Calculated properties

| formula | space group | case | theory | remark | result |
|---|---|---|---|---|---|
| amorphous Al2Zn2O5 on GaN | - | - | DFT (r2SCAN) | a learned potential made the glass | gate insulator density ρ_ins 3.77 g/cm³; relative permittivity of the insulating film at optical frequencies 2.98 |
| MgBe₂N₂ | P-3m1 | partner: Mg(0001) | r2SCAN+rVV10 | - | Wad on Mg(0001) (r²SCAN+rVV10) 0.46 J/m2 |
| Zn₈TeSe₂S₅ | P-42m | - | DD-r2SCANH with spin-orbit coupling | - | calculated bandgap energy 2.9 eV |
| CdZnO (Cd fraction 0.25)/MgZnO (Mg fraction 0.375) interface on ZnO(10−10) | - | - | HSE06+SOC | - | conduction band offset (Mg₀.₃₇₅Zn₀.₆₂₅O relative to Cd₀.₂₅Zn₀.₇₅O) 0.980 eV; calculated Eg(Cd₀.₂₅Zn₀.₇₅O) 1.92 eV; calculated Eg(Mg₀.₃₇₅Zn₀.₆₂₅O) 3.31 eV |
| ML WS₂ in contact with PtTe₂ | - | - | r2SCAN+rVV10 with HSE06 band edges | this method failed a lab check: a barrier's change between two contacts, against spectra | Schottky barrier Φn 0.627 eV; Schottky barrier Φp 1.44 eV |
| SrF₂(111)/Ba₂OTe(001) heterointerface | - | - | r2SCAN+rVV10 with HSE06 band edges | - | valence band offset (SrF₂ relative to Ba₂OTe) -4.84 eV; conduction band offset (SrF₂ relative to Ba₂OTe) 1.81 eV |
| MgTe(10-10)/Th₃N₄(0001) heterointerface | - | - | r2SCAN+rVV10 with HSE06 band edges | - | valence band offset (MgTe relative to Th₃N₄) -0.447 eV; conduction band offset (MgTe relative to Th₃N₄) 0.431 eV |
| Ta₅C₄N | I4/m | - | DFT (r2SCAN) | - | shear modulus G 211 GPa; Young's modulus E 522 GPa |
| Pt(100)/LaLuO₃(100) stack | - | - | r2SCAN+rVV10 | this method failed a lab check: work of separation | work of separation 1.92 J/m2 |
| InP(110)/RbYS₂(10-14) stack | - | - | r2SCAN+rVV10 | - | work of separation 0.586 J/m2; closest atomic contact across the interface 2.63 angstrom; interface dipole Δ 1.35 eV |
| NbGa₃(112)/SrO(100) stack | - | - | r2SCAN+rVV10 | - | closest atomic contact across the interface 2.15 angstrom; interface dipole Δ 3.41 eV |
| Al₂Si₈C₉O | P2₁ | partner: Ag(111), face: (1 0 0) | r2SCAN+rVV10 | - | Wad on Ag(111) (r²SCAN+rVV10) 1.71 J/m2; ratio of work of adhesion to work of cohesion for the interface with Ag(111) (DFT, r2SCAN+rVV10) 0.73; excess energy per unit area of the interface with silver (111) at the r²SCAN+rVV10 level 1.89 J/m2 |
| L12 Ni₃Ge | - | - | DFT (r2SCAN) | - | bulk modulus K 215 GPa |
| ScS(100)/Na(110) stack, coincidence cell 2 | - | - | r2SCAN+rVV10 | - | work of separation 0.522 J/m2; closest atomic contact across the interface 2.83 angstrom; contact potential difference -0.203 eV |
| SnS₂(0001)/KErTe₂(10-14) stack | - | - | r2SCAN+rVV10 | - | work of separation 0.272 J/m2; closest atomic contact across the interface 3.35 angstrom; interface dipole Δ 0.458 eV |
| Fm-3m Rh(110) on F-43m SiGe(110) | - | - | r2SCAN+rVV10 | this method failed a lab check: work of separation | work of separation 4.37 J/m2 |